Simulation summary

When C(Si) in zinc-blende Ge0.5Si0.5 (ordered host, 1×10²⁰ defects per cm³ in charge state 0) is calculated with r2SCAN + T-matrix and Boltzmann transport (remark: this method missed its lab check; the real, disordered material conducts heat much less well), the reduction of the lattice thermal conductivity at 300 K is 29 % and the added thermal resistivity at 300 K is 3.2 m K/kW.